r2SCAN+D3(BJ) run on SnPtS2Se2 (space group P-3m1), -1% biaxial strain in the (0001) plane finished: lowest optical phonon frequency at Γ (imaginary shown as negative) = 24.49 cm-1
r2SCAN meta-GGA run on TiPd7 (space group I4/mmm) finished: lowest optical phonon frequency at Γ (imaginary shown as negative) = 104.0 cm-1
GFN1-xTB (tight binding) run on zinc-blende Si0.5Ge0.5, +2.4% biaxial strain parallel to (110) finished: lowest optical phonon frequency at Γ (imaginary shown as negative) = 299.6 cm-1
HISS run on TaRuRhGa (space group F-43m), on the lattice of ZrRuRhGa finished: lowest optical phonon frequency at Γ (imaginary shown as negative) = 121.4 cm-1